Computed values

Q: What does PW91 give for SiGeC2 in P4/mmm?
A: The average DOS within approximately ±0.2 eV of the Fermi level is 0.349 states/eV per atom and the Fermi-surface average of v_F is 5.336 10⁵ m/s.

Task: estimate the PBEsol result for the (11-20) surface of CoNiAl in P3m1 (6.5 Å film).
Answer: magnetic moment 0.5 μB/atom

Q: What does r²SCAN give for a neutral Na vacancy defect (Vac_Na) in Na3AgIn2 in Fd-3m, cubic (24 atoms per supercell)?
A: The average displacement of first-nearest-neighbor atoms away from the defect site is -0.036 Å and the largest displacement magnitude among host-lattice atoms is 0.133 Å.

Task: estimate the r2SCAN+D3(BJ) result for a neutral Se vacancy defect (Vac_Se) (site 1 of 3) in nevskite (BiSe) (36 atoms per supercell).
Answer: average displacement of first-nearest-neighbor atoms away from the defect site -0.222 Å and largest displacement magnitude among host-lattice atoms 0.224 Å

Q: What does PBE give for a neutral Hf vacancy defect (Vac_Hf) in Hf2Ge in I4/mcm, tetragonal (-2% biaxial strain in the (001) plane, 24-atom supercell)?
A: The average displacement of first-nearest-neighbor atoms away from the defect site is -0.011 Å and the largest displacement magnitude among host-lattice atoms is 0.235 Å.

Task: estimate the LDA result for M'-YTaO4 (0 1 0) in P2/c, monoclinic (16.3 Å thick film).
Answer: conduction band minimum below the vacuum level 3.8 eV

Task: estimate the r²SCAN result for LiZrNbCu (0 1 0) in Pmm2, orthorhombic (19.5 Å thick film) (remark: doubtful: it includes the strain energy of another functional's geometry).
Answer: E_surf 1.4 J/m^2

Task: estimate the optB88-vdW result for KCu4Se3 in P4/mmm, tetragonal.
Answer: average DOS within approximately ±0.4 eV of the Fermi level 0.481 states/eV per atom